a shorted capacitor of tetragonal (P4mm) BaTiO3 (001) between Rh-ended RhAl(001) electrodes, 17 cation planes thick, ending in TiO2, CsCl-type RhAl strained to fit the film, abrupt single-domain model by LDA on r²SCAN+rVV10 geometries (remark: the same calculation in r2SCAN+rVV10 missed its lab check; the electrode is strained by up to 5.7%; carriers spilled into the film in r2SCAN+rVV10, so barriers and fields reflect a pinned band edge, not the interface; includes any change in the interface's bonding) -> change in the interfacial barrier E_C − E_F on ferroelectric switching (P away from minus toward the electrode) 0.42 eV
shorted FeCAP made of (001)-oriented Pca21 ZrO2 and (111)-oriented, titanium-terminated TiN electrodes, 8 cation layers thick, TiN (NaCl structure) strained to the film's in-plane lattice, single-domain state, abrupt interfaces, polarization zero at cubic fluorite by PBEsol on r²SCAN+rVV10 geometries (remark: the same calculation in r2SCAN+rVV10 missed its lab check; a band edge is near the Fermi level in r2SCAN+rVV10, so carriers may spill into the film; includes any change in the interface's bonding) -> change in the interfacial barrier E_C − E_F on ferroelectric switching (P away from minus toward the electrode) 0.48 eV
a shorted capacitor of polar (Pca21) Hf0.5Zr0.5O2 (001) between Ti-ended TiN(111) electrodes, 8 cation planes thick, ordered alloy, at -2% biaxial strain, rock-salt TiN strained to fit the film, abrupt single-domain model, polarization counted from cubic fluorite by TASK on r²SCAN+rVV10 geometries (remark: the same calculation in r2SCAN+rVV10 missed its lab check; includes any change in the interface's bonding) -> change in the interfacial barrier E_C − E_F on ferroelectric switching (P away from minus toward the electrode) 0.55 eV
short-circuited Cr/o-Hf0.5Zr0.5O2/Cr heterostructure (polar Pca2_1 phase, all layers (111)-oriented), 6-cation-layer monodomain ordered-alloy film, abrupt interfaces, body-centered cubic chromium strained to match, cubic fluorite as the polarization reference by PBEsol with a finer k-mesh on r²SCAN+rVV10 geometries (remark: the same calculation in r2SCAN+rVV10 missed its lab check; the electrode is strained by up to 6.0%; sensitive to spin; includes any change in the interface's bonding) -> change in the interfacial barrier E_C − E_F on ferroelectric switching (P away from minus toward the electrode) -0.36 eV
slab of Pca2_1 Hf0.5Zr0.5O2(001) in contact on both sides with the Si face of short-circuited CoSi2(001) electrodes, ordered-alloy film of 6 cation layers, fluorite-structure CoSi2 strained to the film lattice, monodomain with sharp interfaces, polarization relative to the cubic fluorite phase by LDA on r²SCAN+rVV10 geometries (remark: the same calculation in r2SCAN+rVV10 missed its lab check; the electrode is strained by up to 5.1%; the film is so thin that its interfaces distort its middle; includes any change in the interface's bonding) -> change in the interfacial barrier E_C − E_F on ferroelectric switching (P away from minus toward the electrode) 0.05 eV
zero-bias MIM junction of FE Hf0.5Zr0.5O2(111) (Pca2_1) with Ru(0001) on both sides, 6 cation planes thick, ordered alloy, hcp Ru strained to fit the film, abrupt single-domain model, polarization counted from cubic fluorite, with 1 O removed for each outermost cation at its top interface, at the bottom electrode by LDA on r²SCAN+rVV10 geometries (remark: the same calculation in r2SCAN+rVV10 missed its lab check; includes any change in the interface's bonding) -> change in the interfacial barrier E_C − E_F on ferroelectric switching (P away from minus toward the electrode) -0.22 eV
shorted ferroelectric capacitor with P4mm BaTiO3(001) meeting the terminal Ir plane of IrAl(001) at both interfaces, monodomain ferroelectric of 17 cation planes with TiO2 terminations, CsCl-type IrAl epitaxially strained to it, atomically sharp interfaces by PBEsol with a finer k-mesh on r²SCAN+rVV10 geometries (remark: the same calculation in r2SCAN+rVV10 missed its lab check; the electrode is strained by up to 6.2%; carriers spilled into the film in r2SCAN+rVV10, so barriers and fields reflect a pinned band edge, not the interface; includes any change in the interface's bonding) -> change in the interfacial barrier E_C − E_F on ferroelectric switching (P away from minus toward the electrode) 0.45 eV
wurtzite AlN (0001) film sandwiched between short-circuited IrO2-terminated SrIrO3(001) electrodes, 8 cation planes thick, cubic perovskite SrIrO3 strained to fit the film, single domain by PBEsol on r²SCAN+rVV10 geometries (remark: the same calculation in r2SCAN+rVV10 missed its lab check; an electrode reconstructed; an interface reacted; includes any change in the interface's bonding) -> change in the interfacial barrier E_C − E_F on ferroelectric switching (P away from minus toward the electrode) 0.45 eV
zero-bias MIM junction of FE Hf0.5Zr0.5O2(001) (Pca2_1) with Mo(110) on both sides, 8 cation planes thick, ordered alloy, bcc Mo strained to fit the film, abrupt single-domain model, polarization counted from cubic fluorite, with 1/6 O added for each outermost cation at its top interface, at the bottom electrode by PBEsol with a finer k-mesh on r²SCAN+rVV10 geometries (remark: the same calculation in r2SCAN+rVV10 missed its lab check; includes any change in the interface's bonding) -> change in the interfacial barrier E_C − E_F on ferroelectric switching (P away from minus toward the electrode) 0.11 eV
a shorted capacitor of tetragonal (P4mm) KNbO3 (001) between SrO-ended SrVO3(001) electrodes, 17 cation planes thick, ending in NbO2, cubic perovskite SrVO3 strained to fit the film, abrupt single-domain model by r²SCAN+rVV10 (remark: this method missed its lab check; sensitive to the k-mesh; carriers spilled into the film in r2SCAN+rVV10, so barriers and fields reflect a pinned band edge, not the interface; includes any change in the interface's bonding) -> change in the interfacial barrier E_C − E_F on ferroelectric switching (P away from minus toward the electrode) 0.11 eV, switching-induced shift of the electron injection barrier, extrapolated to a thick film (P away from minus toward the electrode) 0.16 eV, effective screening length λ 0.019 Å
wurtzite AlN(0001) film sandwiched between O-terminated IrO2(101) electrodes under short-circuit conditions, monodomain film of 8 cation layers, rutile IrO2 electrodes strained to the film lattice by LDA on r²SCAN+rVV10 geometries (remark: the same calculation in r2SCAN+rVV10 missed its lab check; an electrode reconstructed; an interface reacted; includes any change in the interface's bonding) -> change in the interfacial barrier E_C − E_F on ferroelectric switching (P away from minus toward the electrode) 0.33 eV
metal-ferroelectric-metal stack of (001)-oriented P4mm PbTiO3 and Pt(001) electrodes at zero bias, 25 cation planes thick, ending in TiO2, fcc Pt strained to fit the film, abrupt single-domain model by LDA on r²SCAN+rVV10 geometries (remark: the same calculation in r2SCAN+rVV10 missed its lab check; a band edge may be pinned at the Fermi level; includes any change in the interface's bonding) -> change in the interfacial barrier E_C − E_F on ferroelectric switching (P away from minus toward the electrode) 0.44 eV
a shorted capacitor of polar (Pca21) ZrO2 (001) between Zr(0001) electrodes, 8 cation planes thick, hcp Zr strained to fit the film, abrupt single-domain model, polarization counted from cubic fluorite by TASK on r²SCAN+rVV10 geometries (remark: the same calculation in r2SCAN+rVV10 missed its lab check; the electrode is strained by up to 6.2%; an electrode reconstructed; includes any change in the interface's bonding) -> change in the interfacial barrier E_C − E_F on ferroelectric switching (P away from minus toward the electrode) -0.13 eV
shorted ferroelectric capacitor with P4mm PbTiO3(001) meeting the terminal Ru plane of RuAl(001) at both interfaces, monodomain ferroelectric of 17 cation planes with TiO2 terminations, CsCl-type RuAl epitaxially strained to it, atomically sharp interfaces by PBEsol on r²SCAN+rVV10 geometries (remark: the same calculation in r2SCAN+rVV10 missed its lab check; the electrode is strained by up to 8.0%; carriers spilled into the film in r2SCAN+rVV10, so barriers and fields reflect a pinned band edge, not the interface; includes any change in the interface's bonding) -> change in the interfacial barrier E_C − E_F on ferroelectric switching (P away from minus toward the electrode) 0.76 eV
zero-bias MIM junction of FE Hf0.5Zr0.5O2(001) (Pca2_1) with Ta(110) on both sides, 8-cation-layer monodomain ordered-alloy film, abrupt interfaces, body-centered cubic tantalum strained to match, cubic fluorite as the polarization reference by PBEsol with a finer k-mesh on r²SCAN+rVV10 geometries (remark: the same calculation in r2SCAN+rVV10 missed its lab check; includes any change in the interface's bonding) -> change in the interfacial barrier E_C − E_F on ferroelectric switching (P away from minus toward the electrode) -0.31 eV
metal-ferroelectric-metal stack of (001)-oriented P4mm BaTiO3 and Pt(001) electrodes at zero bias, 25 cation planes thick, ending in TiO2, fcc Pt strained to fit the film, abrupt single-domain model by spin-polarized r²SCAN+rVV10 on geometries relaxed without spin (remark: the same calculation in r2SCAN+rVV10 missed its lab check; carriers spilled into the film in r2SCAN+rVV10, so barriers and fields reflect a pinned band edge, not the interface; includes any change in the interface's bonding) -> change in the interfacial barrier E_C − E_F on ferroelectric switching (P away from minus toward the electrode) 0.60 eV
short-circuited Ag/o-Hf0.5Zr0.5O2/Ag heterostructure (polar Pca2_1 phase, all layers (111)-oriented), monodomain ordered-alloy ferroelectric 6 cation layers thick, fcc Ag constrained to its in-plane lattice, abrupt interfaces, polarization with respect to Fm-3m fluorite by PBEsol with a finer k-mesh on r²SCAN+rVV10 geometries (remark: the same calculation in r2SCAN+rVV10 missed its lab check; the electrode is strained by up to 6.6%; an electrode reconstructed; includes any change in the interface's bonding) -> change in the interfacial barrier E_C − E_F on ferroelectric switching (P away from minus toward the electrode) 0.65 eV
shorted SrNbO3(001)/PbTiO3(001)/SrNbO3(001) MFM stack (tetragonal P4mm ferroelectric, SrO electrode termination), single-domain TiO2-terminated slab, 17 cation layers thick, cubic perovskite SrNbO3 constrained to the slab's in-plane lattice, abrupt contacts by PBEsol with a finer k-mesh on r²SCAN+rVV10 geometries (remark: the same calculation in r2SCAN+rVV10 missed its lab check; sensitive to the k-mesh; carriers spilled into the film in r2SCAN+rVV10, so barriers and fields reflect a pinned band edge, not the interface; includes any change in the interface's bonding) -> change in the interfacial barrier E_C − E_F on ferroelectric switching (P away from minus toward the electrode) 0.79 eV
(0001)-oriented wurtzite-type AlN between B-terminated TiB2(0001) electrodes at zero bias, 8 cation layers, AlB2-type TiB2 pseudomorphic to the film, single ferroelectric domain, abrupt junctions by RPBE on r²SCAN+rVV10 geometries (remark: the same calculation in r2SCAN+rVV10 missed its lab check; includes any change in the interface's bonding) -> change in the interfacial barrier E_C − E_F on ferroelectric switching (P away from minus toward the electrode) -1.19 eV
a shorted capacitor of polar (Pca21) Hf0.5Zr0.5O2 (001) between Rh(001) electrodes, 8 cation planes thick, ordered alloy, fcc Rh strained to fit the film, abrupt single-domain model, polarization counted from cubic fluorite by TASK on r²SCAN+rVV10 geometries (remark: the same calculation in r2SCAN+rVV10 missed its lab check; the electrode is strained by up to 6.2%; an electrode reconstructed; includes any change in the interface's bonding) -> change in the interfacial barrier E_C − E_F on ferroelectric switching (P away from minus toward the electrode) -0.45 eV
a shorted capacitor of wurtzite Al0.67Sc0.33N (0001) between Al(111) electrodes, 8 cation planes thick, ordered alloy with zigzag chains of the rarer cation, fcc Al strained to fit the film, abrupt single-domain model, with 1 N added for each outermost cation at its top interface, at the top electrode by r²SCAN+rVV10 (remark: this method missed its lab check; an electrode reconstructed; a band edge is near the Fermi level in r2SCAN+rVV10, so carriers may spill into the film; includes any change in the interface's bonding) -> change in the interfacial barrier E_C − E_F on ferroelectric switching (P away from minus toward the electrode) 1.48 eV, switching-induced shift of the electron injection barrier, extrapolated to a thick film (P away from minus toward the electrode) 1.56 eV, effective screening length λ 0.065 Å
wurtzite AlN (0001) film sandwiched between short-circuited NiO2-terminated LaNiO3(001) electrodes, 8 cation planes thick, cubic perovskite LaNiO3 strained to fit the film, single domain by RPBE on r²SCAN+rVV10 geometries (remark: the same calculation in r2SCAN+rVV10 missed its lab check; an electrode reconstructed; an interface reacted; sensitive to spin; includes any change in the interface's bonding) -> change in the interfacial barrier E_C − E_F on ferroelectric switching (P away from minus toward the electrode) -0.15 eV
(001)-oriented tetragonal BaTiO3 film (P4mm) sandwiched between shorted oxygen-terminated RuO2(110) electrodes, 11 cation planes thick, ending in TiO2, rutile RuO2 strained to fit the film, abrupt single-domain model by PBEsol with a finer k-mesh on r²SCAN+rVV10 geometries (remark: the same calculation in r2SCAN+rVV10 missed its lab check; sensitive to spin; includes any change in the interface's bonding) -> change in the interfacial barrier E_C − E_F on ferroelectric switching (P away from minus toward the electrode) 0.04 eV
wurtzite AlN(0001) film sandwiched between Al-terminated NiAl(001) electrodes under short-circuit conditions, 8 cation layers, CsCl-type NiAl pseudomorphic to the film, single ferroelectric domain, abrupt junctions by RPBE on r²SCAN+rVV10 geometries (remark: the same calculation in r2SCAN+rVV10 missed its lab check; the electrode is strained by up to 6.0%; includes any change in the interface's bonding) -> change in the interfacial barrier E_C − E_F on ferroelectric switching (P away from minus toward the electrode) -0.88 eV
shorted FeCAP made of (001)-oriented Pca21 Hf0.5Zr0.5O2 and (111)-oriented, niobium-terminated NbN electrodes, 8 cation layers, ordered alloy, rock-salt NbN strained to match the film, abrupt interfaces, single domain, polarization referenced to cubic fluorite by RPBE on r²SCAN+rVV10 geometries (remark: the same calculation in r2SCAN+rVV10 missed its lab check; an electrode reconstructed; a band edge may be pinned at the Fermi level; includes any change in the interface's bonding) -> change in the interfacial barrier E_C − E_F on ferroelectric switching (P away from minus toward the electrode) 0.55 eV
metal-ferroelectric-metal stack of (001)-oriented P4mm PbZr0.5Ti0.5O3 and Pt(001) electrodes at zero bias, 17 cation planes thick, ending in (Zr,Ti)O2, ordered alloy, fcc Pt strained to fit the film, abrupt single-domain model by TASK on r²SCAN+rVV10 geometries (remark: the same calculation in r2SCAN+rVV10 missed its lab check; includes any change in the interface's bonding) -> change in the interfacial barrier E_C − E_F on ferroelectric switching (P away from minus toward the electrode) 0.51 eV
zero-bias MIM junction of FE Hf0.5Zr0.5O2(001) (Pca2_1) with W(110) on both sides, 8 cation planes thick, ordered alloy, bcc W strained to fit the film, abrupt single-domain model, polarization counted from cubic fluorite, with 1/2 F added for each outermost cation at its top interface, at the top electrode by PBEsol with a finer k-mesh on r²SCAN+rVV10 geometries (remark: the same calculation in r2SCAN+rVV10 missed its lab check; includes any change in the interface's bonding) -> change in the interfacial barrier E_C − E_F on ferroelectric switching (P away from minus toward the electrode) -0.47 eV
a shorted capacitor of polar (Pca21) Hf0.5Zr0.5O2 (111) between N-ended WN(0001) electrodes, 6 cation planes thick, ordered alloy, NiAs-type WN strained to fit the film, abrupt single-domain model, polarization counted from cubic fluorite by LDA on r²SCAN+rVV10 geometries (remark: the same calculation in r2SCAN+rVV10 missed its lab check; an electrode reconstructed; includes any change in the interface's bonding) -> change in the interfacial barrier E_C − E_F on ferroelectric switching (P away from minus toward the electrode) -0.56 eV
wurtzite AlN (0001) film sandwiched between short-circuited RuO2-terminated SrRuO3(001) electrodes, 8 cation planes thick, cubic perovskite SrRuO3 strained to fit the film, single domain by spin-polarized r²SCAN+rVV10 on geometries relaxed without spin (remark: the same calculation in r2SCAN+rVV10 missed its lab check; an electrode reconstructed; an interface reacted; sensitive to spin; includes any change in the interface's bonding) -> change in the interfacial barrier E_C − E_F on ferroelectric switching (P away from minus toward the electrode) 0.93 eV
wurtzite-phase AlN(0001) layer between two molybdenum (111) contacts held at the same potential, 8-cation-layer monodomain film, abrupt interfaces, body-centered cubic molybdenum strained to match by TASK on r²SCAN+rVV10 geometries (remark: the same calculation in r2SCAN+rVV10 missed its lab check; an electrode reconstructed; includes any change in the interface's bonding) -> change in the interfacial barrier E_C − E_F on ferroelectric switching (P away from minus toward the electrode) 0.01 eV
a shorted capacitor of wurtzite Al0.67Sc0.33N (0001) between Pt(111) electrodes, 8 cation planes thick, ordered alloy with zigzag chains of the rarer cation, at +1% biaxial strain, fcc Pt strained to fit the film, abrupt single-domain model by LDA on r²SCAN+rVV10 geometries (remark: the same calculation in r2SCAN+rVV10 missed its lab check; includes any change in the interface's bonding) -> change in the interfacial barrier E_C − E_F on ferroelectric switching (P away from minus toward the electrode) -0.17 eV
shorted SrRuO3(001)/BaTiO3(001)/SrRuO3(001) MFM stack (tetragonal P4mm ferroelectric, SrO electrode termination), single-domain TiO2-terminated slab, 25 cation layers thick, cubic perovskite SrRuO3 constrained to the slab's in-plane lattice, abrupt contacts by LDA on r²SCAN+rVV10 geometries (remark: the same calculation in r2SCAN+rVV10 missed its lab check; a band edge is near the Fermi level in r2SCAN+rVV10, so carriers may spill into the film; includes any change in the interface's bonding) -> change in the interfacial barrier E_C − E_F on ferroelectric switching (P away from minus toward the electrode) 0.80 eV